r2SCAN+rVV10 predicts that hexagonal YGa2 (11-20) on tetragonal Ba2SnO4 (001) has a minimum interfacial distance of 2.16 Å and an interface dipole potential step ΔV of 2.64 eV.
r2SCAN+rVV10 predicts that cubic LiCl (100) on cubic CsPbCl3 (100) has an interfacial work of separation of 0.252 J/m², a minimum interfacial distance of 2.45 Å and an interface dipole potential step ΔV of 0.350 eV.
r2SCAN+rVV10 predicts that cubic RuAl (110) on cubic pyrochlore Ca2Ta2O7 (110) (remark: this method failed a lab check: work of separation) has an interfacial work of separation of 0.917 J/m².
r2SCAN+rVV10 gives hexagonal MnAs (10-10) on bcc Cr (100) an interfacial work of separation of 1.99 J/m², a minimum interfacial distance of 2.38 Å and a contact potential difference (CPD) of 1.06 eV.
HSE06 with r2SCAN's spin-orbit shift predicts that a bilayer with ZrNI on top of SbI3 has a calculated band gap Eg of SbI3 of 2.42 eV and a calculated band gap Eg of ZrNI of 1.17 eV.
r2SCAN+rVV10 predicts that Fm-3m MgS(100) on Pm-3m BaSnO3(100) has an interfacial work of separation of 0.991 J/m², a minimum interfacial distance of 2.06 Å and an interface dipole potential step ΔV of -0.0957 eV.
r2SCAN with HSE06 band edges gives a ScY gate electrode on a-Al2O3 (remark: a learned potential made the glass; doubtful) an EF − Ev at the interface of 4.97 eV.
r2SCAN+rVV10 gives face-centered cubic Pt (111) on orthorhombic Pt3Ge2 (001) an interfacial work of separation of 2.92 J/m², a minimum interfacial distance of 2.35 Å and a contact potential difference (CPD) of 0.946 eV.
HSE06 with r2SCAN's spin-orbit shift predicts that YOI on TiNBr has a calculated band gap Eg of TiNBr of 1.60 eV and a calculated band gap Eg of YOI of 4.44 eV.
r2SCAN+rVV10 predicts that fcc Cu (110) on orthorhombic Si2CN4 (100) (remark: this method failed a lab check: work of separation) has an interfacial work of separation of 1.44 J/m².
r2SCAN+rVV10 predicts that hexagonal Ru (10-10) on B3 AlSb (110) has a minimum interfacial distance of 2.43 Å and an interface dipole potential step ΔV of 0.574 eV.
r2SCAN+rVV10 with HSE06 band edges predicts that a tetragonal TaO2 (100)/trigonal SnSe2 (0001) stack (remark: this method failed a lab check: a barrier's change between two metals on one substrate) has an Ec − EF at the interface of 0.132 eV and an EF − Ev at the interface of 1.14 eV.
r2SCAN+rVV10 with HSE06 band edges predicts that monoclinic MgV2O6 (10-1) deposited on hexagonal MoSe2 (0001), fit 2 has a valence band lineup (MgV2O6 measured from MoSe2) of -3.19 eV and a conduction band lineup (MgV2O6 measured from MoSe2) of -0.610 eV.
r2SCAN+rVV10 predicts that CaCu5-type YCo5 (0001) on cubic GeTe (111) (remark: this method failed a lab check: work of separation) has an interfacial work of separation of 2.71 J/m².
r2SCAN+rVV10 gives cubic NaBr (100) on tetragonal BaS3 (001), fit 2 an interfacial work of separation of 0.174 J/m², a minimum interfacial distance of 3.05 Å and an interface dipole potential step ΔV of -0.222 eV.
r2SCAN+rVV10 gives ZrSiTe/monolayer ZrS2 an unrelaxed work of separation W_sep of 0.260 J/m², a height of the monolayer above the substrate surface of 3.44 Å, a work function Φ of the contact of 4.90 eV and a VL shift on addition of the two-dimensional layer of 0.433 eV.